First-principles data

ωB97M-V//ωB97X-D3(BJ) gives the gas-phase dissociation Nb(O)Et3⁺ (rearranged) → Nb(O)Et2⁺ + C2H5 (remark: not checked against measurements) a ΔE_diss(0 K) of 1.17 eV.
ωB97M-V//ωB97X-D3(BJ) gives the gas-phase dissociation ZrCl3(hmds)⁻ → ZrCl2(hmds) + Cl⁻ (hmds: bis(trimethylsilyl)amido) (remark: not checked against measurements) a ΔE_diss(0 K) of 2.75 eV.